Simulation summary

| Crystal | Space group | System | Method | Remark | Surface energy per unit area [J/m²] | expt. |
|---|---|---|---|---|---|---|
| NiTe₂ | Fd3̄m | (210) face, nonmagnetic calculation | r²SCAN+rVV10 | - | 0.62 | - |
| V₇LiAs₈ | C2/m | (001) face | DFT (r2SCAN) | - | 1.20 | - |
| SrMn2Co2Ga2Ge2 | P4mm | (001) surface | DFT (r2SCAN) | - | 1.00 | - |
| TaBaO₃ | Pm3̄m | (310) face | DFT-PBEsol | - | 1.29 | - |
| Fe3CrC2O4F12 | Cm | (110) surface | r²SCAN+rVV10 | may be polar | 0.63 | - |
| Al2O3 | Cc | (010) surface | DFT (r2SCAN) | perhaps lowered by a distortion | 1.25 | Al2O3 (phase not stated): mean surface energy = 0.905 J/m² (face) |
| AlPtCe | Imm2 | (121) face | DFT (r2SCAN) | - | 1.11 | - |
| PBrCl₄ | P4/nmm | (101) face | r²SCAN+rVV10 | - | 0.23 | - |
| CuAg₃TeS | P2₁ | (103̄) face | r²SCAN+rVV10 | - | 0.43 | - |
| CdK₄SbAs | R3m | (101̄1) face | DFT (r2SCAN) | - | 0.19 | - |
| BeCo₂Ti | P4/mmm | (110) face | DFT (r2SCAN) | - | 2.43 | - |
| Ga₇ZnAu₄ | P4̄3m | (211) face | DFT (r2SCAN) | - | 0.90 | - |
| In₄Zn₃Te₉ | C2 | (100) face | r²SCAN+rVV10 | - | 0.49 | - |
| LuOCl | P4/nmm | (001) face | r²SCAN+rVV10 | - | 0.29 | - |
| HfLi₄F₈ | Pnma | (110) face | DFT (r2SCAN) | - | 0.55 | - |
| LiSi₂N₃ | Cc | (112̄) face | DFT (r2SCAN) | - | 2.38 | - |
| Nb₄O₅ | Cmmm | (010) face | DFT (r2SCAN) | - | 0.69 | - |
| Ti6Mo2Ge | R-3 | (10-11) surface | DFT (r2SCAN) | - | 1.91 | - |
| Al₂Ir | Fm3̄m | (111) face | DFT (r2SCAN) | - | 1.36 | - |
| Zr₃Hf₄GeO₁₆ | I4̄m2 | (001) face | DFT (r2SCAN) | - | 1.61 | - |
| Pd₁₆Ni₂B₃ | C2/m | (110) face | DFT (r2SCAN) | - | 1.63 | - |
| Th₂CuAgN₂Te₂ | P4̄m2 | (001) face | DFT (r2SCAN) | - | 0.65 | - |
| Cr₄AlLiS₈ | F4̄3m | (100) face | DFT (r2SCAN) | may be polar | 0.69 | - |
| Fe₅CrTi₆N₂ | Imma | (100) face | DFT (r2SCAN) | - | 2.58 | - |
| Ba2ZnSb2 | Ibam | (010) surface | DFT (r2SCAN) | - | 0.32 | - |
| MgB₄O₇ | Iba2 | (100) face | r²SCAN+rVV10 | perhaps lowered by a distortion | 1.24 | - |
| D022 TaPt3 | I4/mmm | (114) surface | DFT (r2SCAN) | - | 2.35 | - |
| InAuZn₂O₄ | R3̄m | (112̄0) face | DFT (r2SCAN) | - | 1.10 | - |
| Tc₃Li₆N₆HF₂ | P6₃/mcm | (0001) face, alternative termination | DFT (r2SCAN) | may be polar | 2.81 | - |
| V₈Fe₁₃O₃₂ | C2/m | (111) face | DFT (r2SCAN) | - | 1.12 | - |
| Lu₂BaS₄ | Pnma | (001) face | DFT (r2SCAN) | - | 0.73 | - |
| CdIn2PbAs4 | I-42m | (114) surface | r²SCAN+rVV10 | - | 0.70 | - |